Simulation summary

crystal  symmetry  system  theory  result
Li<sub>2</sub>Ge<sub>2</sub>O<sub>5</sub>  Ccc2  -  r²SCAN  volume per atom 12.5 Å^3/atom
Nb<sub>16</sub>Ac<sub>2</sub>Ba<sub>5</sub>O<sub>40</sub>  Pm  wavelength: 555, thickness: 200  r2SCAN, from the optical spectrum  plasma frequency of the conduction electrons 2.16 eV
BaPdGe  P213  -  phonons alone in r2SCAN, at 300 K  r2SCAN electron mean free path at 300 K 10.8 nm
GeCN2  P2/c  -  r2SCAN with independent particles and HSE06's gap  ion-clamped dielectric constant within the independent-particle approximation (IPA) 4.42; V<sub>d</sub> 12.3; variation of the optical absorption onset with polarisation 0.76 eV; photovoltaic efficiency limit for an absorber thickness of 500 nm 4.4 %; absorption coefficient at 589 nm 0.00 per μm
MoAs2Te2  P3m1  -  r2SCAN+D4  smallest energy separation to the next band among states near the valence band maximum 0.66 eV; hole effective mass in the lightest direction 1.44 m₀; effective hole mass m<sub>h</sub>* along the direction of largest mass 4.60 m₀; vertical energy spacing from the valence band edge to the next band below 0.94 eV; mean valence-band hole mass parallel to the layers 1.44 m₀
Sn<sub>2</sub>CaF<sub>6</sub>  Cmc2<sub>1</sub>  -  r2SCAN+rVV10  ΔE<sub>f</sub> -3.04 eV atom⁻¹
GaScO<sub>3</sub>  P6<sub>3</sub>/mmc  -  r²SCAN  volume per atom 11.0 Å^3/atom
hexagonal K<sub>2</sub>SiF<sub>6</sub>  P6<sub>3</sub>mc  -  r²SCAN  net magnetization 0.00 μ_B/atom
rock-salt SnAs  Fm-3m  -  phonons alone in r2SCAN, at 300 K  r2SCAN electron mean free path at 300 K 10.4 nm
Cu<sub>2</sub>CsBr<sub>3</sub>  Cmcm  -  r²SCAN  net magnetization 0.00 μ_B/atom
HgLaI<sub>5</sub>  Cm  -  derived from a calculation of effective masses (r2SCAN on HSE06+D3's structure, without spin-orbit coupling)  r2SCAN electron effective mass along the lightest in-plane direction 0.45 m₀; r2SCAN electron m* along the heaviest in-plane direction divided by that along the lightest in-plane direction 43.9
Mg6RhGe2H6  P-3m1  -  r²SCAN  phonon-limited resistivity at 300 K along the most conductive direction (r2SCAN) 42.71 μΩ·cm; ρ<sub>max</sub>/ρ<sub>min</sub> over crystal directions in r2SCAN 2.68; electrical resistivity due to phonon scattering at 77 K, calculated with Ziman's formula and the r2SCAN functional 3.44 μΩ·cm; relative temperature coefficient of the electron-phonon resistivity, d(ln ρ)/dT, at 300 K 0.545 % per K; r2SCAN Drude scattering time τ at 300 K 13.1 fs; intraband plasma energy at the r2SCAN level 2.63 eV